Simulation summary

r²SCAN + T-matrix and Boltzmann transport run on 3C-SiC (space group F-43m), F on C's site, charge +3, no free-carrier scattering, 1e20 defects/cm³, 300 K, relaxation-time approximation (remark: this method missed its lab check on dopants that give free carriers; the defect's scattering is probably a little low; rough, as a distortion around the defect is nearly unstable) finished: ν at 50% cumulative κL = 2.7 THz, phonon mean free path (MFP) at which cumulative κ reaches 50% of the total = 610 nm
HSE06 (partly with r²SCAN force constants) + T-matrix and Boltzmann transport run on 2H-AlN, point defect S_{N}, BTE-RTA, T = 300 K, q = +1, n_def = 1e20 cm⁻³, carrier-phonon scattering not included (remark: the same calculation in r2SCAN missed its lab check on dopants that give free carriers; the defect's scattering is probably a little low) finished: ν at 50% cumulative κL = 3.4 THz, phonon mean free path (MFP) at which cumulative κ reaches 50% of the total = 610 nm
PBEsol (partly with r²SCAN force constants) + T-matrix and Boltzmann transport run on diamond (C), point defect Cd_{C}, within the relaxation time approximation at 300 K, 1 × 10^20 defects per cm^3, each with charge +1 and 3 unpaired electrons, no scattering by free carriers (remark: the same calculation in r2SCAN missed its lab check on dopants that give free carriers; leaves out scattering by the defect's spin or reorientation; from a small supercell, whose images affect the defect strongly) finished: ν at 50% cumulative κL = 12 THz, phonon mean free path (MFP) at which cumulative κ reaches 50% of the total = 160 nm
PBEsol (partly with r²SCAN force constants) + T-matrix and Boltzmann transport run on ZnInGaO4 (space group R3m), Sn on In's site, ordered model, charge +1, no free-carrier scattering, 1e20 defects/cm³, 300 K, relaxation-time approximation (remark: the same calculation in r2SCAN missed its lab check on dopants that give free carriers; the defect's scattering is probably a little low; the real, disordered material conducts heat much less well) finished: ν at 50% cumulative κL = 1.7 THz, phonon mean free path (MFP) at which cumulative κ reaches 50% of the total = 170 nm
r²SCAN + T-matrix and Boltzmann transport run on bixbyite In2O3 (space group Ia-3), point defect Fe_{i}, within the relaxation time approximation at 300 K, 1 × 10^20 defects per cm^3, each with charge +2 and 4 unpaired electrons, no scattering by free carriers (remark: this method missed its lab check on dopants that give free carriers; the defect's scattering is probably a little low; leaves out scattering by the defect's spin or reorientation; may not be converged in the phonon mesh; rough, as an atom is too loosely held to be harmonic) finished: ν at 50% cumulative κL = 1.2 THz, phonon mean free path (MFP) at which cumulative κ reaches 50% of the total = 96 nm
HSE06 (partly with r²SCAN force constants) + T-matrix and Boltzmann transport run on α-Al2O3 (space group R-3c), Na on Al's site, charge -2, no free-carrier scattering, 1e20 defects/cm³, 300 K, relaxation-time approximation (remark: the same calculation in r2SCAN missed its lab check on dopants that give free carriers; the defect's scattering is probably a little low) finished: ν at 50% cumulative κL = 4.4 THz, phonon mean free path (MFP) at which cumulative κ reaches 50% of the total = 57 nm
r²SCAN + T-matrix and Boltzmann transport run on monoclinic Ga2O3, point defect Cu_{Ga}, octahedral Ga site, neutral, 2 unpaired electrons, 1e20 defects/cm³, 300 K, relaxation-time approximation (remark: this method missed its lab check; leaves out scattering by the defect's spin or reorientation) finished: ν at 50% cumulative κL = 2.3 THz, phonon mean free path (MFP) at which cumulative κ reaches 50% of the total = 82 nm
r²SCAN + T-matrix and Boltzmann transport run on zinc-blende GaSb, point defect Zn_{Ga}, BTE-RTA, T = 300 K, q = -1, n_def = 1e20 cm⁻³, carrier-phonon scattering not included (remark: this method missed its lab check on dopants that give free carriers; the defect's scattering is probably a little low) finished: ν at 50% cumulative κL = 1.2 THz, phonon mean free path (MFP) at which cumulative κ reaches 50% of the total = 570 nm
PBEsol (partly with r²SCAN force constants) + T-matrix and Boltzmann transport run on zinc-blende GaP, point defect Mo_{Ga}, BTE-RTA, T = 300 K, q = -1, n_def = 1e20 cm⁻³, carrier-phonon scattering not included (remark: the same calculation in r2SCAN missed its lab check on dopants that give free carriers; the defect's scattering is probably a little low; from a small supercell, whose images affect the defect strongly) finished: ν at 50% cumulative κL = 1.8 THz, phonon mean free path (MFP) at which cumulative κ reaches 50% of the total = 690 nm
HSE06 (partly with r²SCAN force constants) + T-matrix and Boltzmann transport run on ZB GaAs, point defect Mo_{Ga}, BTE-RTA, T = 300 K, q = -1, n_def = 1e20 cm⁻³, carrier-phonon scattering not included (remark: the same calculation in r2SCAN missed its lab check on dopants that give free carriers; the defect's scattering is probably a little low; the change in the bonds probably reaches beyond the atoms calculated; from a small supercell, whose images affect the defect strongly) finished: ν at 50% cumulative κL = 1.7 THz, phonon mean free path (MFP) at which cumulative κ reaches 50% of the total = 220 nm
PBEsol (partly with r²SCAN force constants) + T-matrix and Boltzmann transport run on c-BN, point defect As_{B}, charge state +1, 1 unpaired electron, free-carrier scattering neglected, defect concentration 1 × 10²⁰ cm⁻³, T = 300 K, RTA (remark: the same calculation in r2SCAN missed its lab check on dopants that give free carriers; the defect's scattering is probably a little low; leaves out scattering by the defect's spin or reorientation; from a small supercell, whose images affect the defect strongly) finished: ν at 50% cumulative κL = 10 THz, phonon mean free path (MFP) at which cumulative κ reaches 50% of the total = 92 nm
r²SCAN + T-matrix and Boltzmann transport run on β-Si3N4, point defect As_{N}, N(6h) site, charge state 0, As displaced off-site on relaxation, defect density 1e20 cm⁻³, BTE-RTA at 300 K (remark: this method missed its lab check; may not be converged in the phonon mesh; this method makes the pure crystal's conductivity far too high) finished: ν at 50% cumulative κL = 2.8 THz, phonon mean free path (MFP) at which cumulative κ reaches 50% of the total = 160 nm
HSE06 (partly with r²SCAN force constants) + T-matrix and Boltzmann transport run on zinc-blende AlAs, point defect Cu_{i}, BTE-RTA, T = 300 K, q = +1, n_def = 1e20 cm⁻³, carrier-phonon scattering not included (remark: the same calculation in r2SCAN missed its lab check on dopants that give free carriers; the defect's scattering is probably a little low) finished: ν at 50% cumulative κL = 1.5 THz, phonon mean free path (MFP) at which cumulative κ reaches 50% of the total = 230 nm
PBEsol (partly with r²SCAN force constants) + T-matrix and Boltzmann transport run on cubic BAs (space group F-43m), point defect Cl_{As}, neutral charge state, spin moment 2 μB, defect density 1×10²⁰ cm⁻³, within the RTA at 300 K (remark: the same calculation in r2SCAN missed its lab check; leaves out scattering by the defect's spin or reorientation; from a small supercell, whose images affect the defect strongly) finished: ν at 50% cumulative κL = 2.5 THz, phonon mean free path (MFP) at which cumulative κ reaches 50% of the total = 250 nm
PBEsol (partly with r²SCAN force constants) + T-matrix and Boltzmann transport run on diamond cubic Si (space group Fd-3m), interstitial Pt, neutral, 1e20 defects/cm³, 300 K, relaxation-time approximation (remark: the same calculation in r2SCAN missed its lab check; from a small supercell, whose images affect the defect strongly; rough, as an atom is too loosely held to be harmonic; rough, as it relaxed to another structure than r2SCAN's; that move may be an artifact of one k-point; rough, as its distortion may be an artifact of one k-point) finished: ν at 50% cumulative κL = 3.6 THz, phonon mean free path (MFP) at which cumulative κ reaches 50% of the total = 52 nm
r²SCAN + T-matrix and Boltzmann transport run on diamond-cubic Ge (space group Fd-3m), Bi on Ge's site, charge +1, no free-carrier scattering, 1e20 defects/cm³, 300 K, relaxation-time approximation (remark: this method missed its lab check on dopants that give free carriers) finished: ν at 50% cumulative κL = 1.1 THz, phonon mean free path (MFP) at which cumulative κ reaches 50% of the total = 520 nm